{"compound": "Mn2CuSb3", "space_group": "P-4m2", "method": "r2SCAN", "hyperbolic window width [eV]": 0.00, "mean imaginary dielectric constant ε₂ due to interband transitions at wavelengths of 800 to 2500 nm": 50}